DFT results

Compound  System  Functional  Remark  per-cell infrared absorption intensity for light polarized normal to the surface [km/mol]
amorphous SiO2 with 4.1 OH/nm²  band of the rock of CH3 bonded to O (4 modes per cell) at the reacting site after the step O-H* + SiPh(OMe)3 → O-SiPh(OMe)2* + MeOH, cell covering 1.5 square nanometres  r2SCAN+rVV10  not checked against measurements; one small patch, and a learned potential made the glass; the product may have lower forms  27
Si(111), with one H on each top Si atom  band of the Si-H stretch of SiH bonded to three Si (3 modes per cell) at the reacting site after the step Si-H* + MoO2Cl2 → Si-MoO2Cl* + HCl, 1.2 nm² cell  GGA-PBEsol  not checked against measurements; the product may have lower forms  8.4